Computed values

Compound; Space group; System; Method; Remark; Result
Ge5Si2C; Cmm2; B substituting for C, 1 in 4; PBEsol; doubtful; density of states within about 0.4 eV of the Fermi level 0.219 states/eV per atom
Y5IrZn4; P4/mmm, #123; neutral antisite Ir on the Zn sublattice (IrZn) (14-fold site), 40-atom cell; PBEsol; -; density of states within about 0.4 eV of the Fermi level 0.712 states/eV per atom
Sn2Si6C7Ge; Cm, #8; -; r2SCAN+SOC; -; density of states within about 0.4 eV of the Fermi level 0.060 states/eV per atom
Cr2MnPd9; P4/mmm, #123; Cu replacing Pd (CuPd) (site 3 of 4), 1 in 36; PBEsol; -; "density of states within about 0.4 eV of the Fermi level 1.162 states/eV per atom; spin polarisation near the Fermi level 45.84 %; largest spin moment on one atom 3.890 μB"
LaPd2Al3; P6/mmm, #191; In replacing Al (InAl), 11.1% In; PBEsol; -; density of states within about 0.4 eV of the Fermi level 0.486 states/eV per atom
ScIr2Ga4; R-3m, #166; Zn replacing Ga (ZnGa) (10-fold site), 1 in 16; rev-vdW-DF2; -; density of states within about 0.4 eV of the Fermi level 0.471 states/eV per atom
Hf3Rh3Ni2B; P-62m; neutral B-on-Ni antisite, 27-atom cell; HSE06; -; density of states within about 0.4 eV of the Fermi level 0.249 states/eV per atom
Hf2WSi3C6; P3m1, #156; neutral antisite C on the Si sublattice (CSi) (site 2 of 3), 36-atom cell; PBEsol; -; density of states within about 0.4 eV of the Fermi level 0.222 states/eV per atom
MoCuAl2; Cmmm, #65; -; HSE06; -; density of states within about 0.4 eV of the Fermi level 0.291 states/eV per atom
Pt5GaAs; P4/mmm, #123; neutral antisite Pt on the As sublattice (PtAs), 28-atom cell; r2SCAN; -; density of states within about 0.4 eV of the Fermi level 0.483 states/eV per atom
Zr4SiC2; P2_1/m, #11; -; PBEsol; -; density of states within about 0.4 eV of the Fermi level 0.494 states/eV per atom
Sc3Ti5N8; R-3m; O substituting for N (next to 3 Sc and 3 Ti), 6.25% O; HSE12s; -; density of states within about 0.4 eV of the Fermi level 0.288 states/eV per atom
Ca2MgCu2; P-3m1, #164; Al replacing Mg (AlMg), 1 in 6; PBEsol; -; density of states within about 0.4 eV of the Fermi level 0.675 states/eV per atom
W2Ru3Co3; P-6m2, #187; vanadium replacing W (site 2 of 2), 1 in 6; HSE12s; -; density of states within about 0.4 eV of the Fermi level 0.474 states/eV per atom
La2Pt4Zn3Al; P-4m2, #115; neutral missing Zn atom (VZn) (5-fold site), 30-atom cell; PBEsol; -; density of states within about 0.4 eV of the Fermi level 0.530 states/eV per atom
PbCuTe2; P4/nmm, #129; -; r2SCAN; -; density of states within about 0.4 eV of the Fermi level 0.217 states/eV per atom
ordered MoAs0.25P1.75; P1, #1; -; HSE06; -; density of states within about 0.4 eV of the Fermi level 0.120 states/eV per atom
LaRh3Ga2; P6/mmm, #191; Hg replacing Ga (HgGa), 16.7% Hg; WC; -; density of states within about 0.4 eV of the Fermi level 0.532 states/eV per atom
AgZn7Ga4; P-3m1, #164; neutral missing Ag atom (VAg), 48-atom cell; HSE12s; -; density of states within about 0.4 eV of the Fermi level 0.282 states/eV per atom
SrLaSi4; I-4m2; Ta substituting for Sr, 1 in 9; HSE06; -; density of states within about 0.4 eV of the Fermi level 0.284 states/eV per atom
TaRhGe; Pnma; -; WC; -; density of states within about 0.4 eV of the Fermi level 0.391 states/eV per atom
NpIrSn; P-62m, #189; Si replacing Sn (SiSn), 1 in 9; LDA; -; "density of states within about 0.4 eV of the Fermi level 2.180 states/eV per atom; spin polarisation near the Fermi level 82.79 %; net spin moment of the cell 29.86 μB; largest spin moment on one atom 3.239 μB"
Co5Ni2Al7; P-1; neutral Al-on-Co antisite (site 1 of 3), 28-atom cell; r2SCAN+rVV10; -; "density of states within about 0.4 eV of the Fermi level 0.310 states/eV per atom; spin polarisation near the Fermi level 18.87 %; net spin moment of the cell 6.317 μB; largest spin moment on one atom 0.889 μB"
TiO; Pm, #6; S replacing O (SO) (site 1 of 9), 1 in 18; GFN1-xTB (tight binding); -; density of states within about 0.4 eV of the Fermi level 1.686 states/eV per atom